Calculated properties

a CdZnO2(010) slab [Pna21] (3.4 Å thick film) was studied in DFT (PBEsol) (remark: doubtful: this method may have relaxed the cell to another structure than the given one), where its γ_surf equals 0.81 J m⁻².
Within PET-MAD-S 1.6 (machine-learned potential), SrMgPt2Sn [I-4m2] is found to have an enthalpy of formation of -0.91 eV/atom.
a Cs2RbAsF6(110) slab [Fm-3m] (10.0 Å thick film) was studied in hybrid DFT (HSE06), where its calculated direct gap Eg,dir equals 4.655 eV.
A Bi atom occupying a Ta lattice site in HfTaN [P4/nmm] (site fraction 1/8) was studied in r2SCAN-L, where its electronic DOS in a window of about ±0.4 eV centered on the Fermi energy equals 0.516 states/eV per atom.
Within DFT (PBEsol), the (001) surface of FeB4 [Pnnm] (6.0 Å film) is found to have a vacuum work function of 5.44 eV.
Within hybrid DFT (HSE06), a Bi atom occupying a Ta lattice site in TaPd [P4/nmm] (site fraction 1/16) is found to have a substitutional energy of 1.37 eV.
Within DFT (r2SCAN), a neutral In-on-Al antisite (next to 4 As) in In5Al2As6Sb [Cm] (28-atom cell) is found to have an average displacement of first-nearest-neighbor atoms away from the defect site of 0.141 Å and a maximum displacement of a host atom from its unrelaxed position of 0.154 Å.
Neutral Ni on the Nb site (site 2 of 2) in Nb3Ni5Sb5 [C2] (simulation box of 26 atoms) was studied in DFT (PBEsol) (remark: doubtful), where its net μ_spin per cell equals 0.426 Bohr magnetons and its highest spin magnetic moment among all atomic sites equals 0.180 Bohr magnetons.
Within DFT (r2SCAN), FrPbSb [C2/m] is found to have an enthalpy of formation of -0.44 eV/atom.
The (10-10) surface of Nb2RuCo3 [P63/mmc] (12.4 Å film) was studied in DFT (PBEsol), where its γ_surf equals 2.88 J m⁻².
Within hybrid DFT (HSE06), a Rb3CrH6(110) slab [Fm-3m] (12.3 Å thick film) is found to have a z_max − z_min of the slab's atomic positions of 11.38 Å and a shortest interatomic distance of 1.725 Å.
Within DFT (PBEsol), Mn4Fe2Pd2CoNi3 [I4mm] is found to have a magnetic moment of 2.04 μB per atom.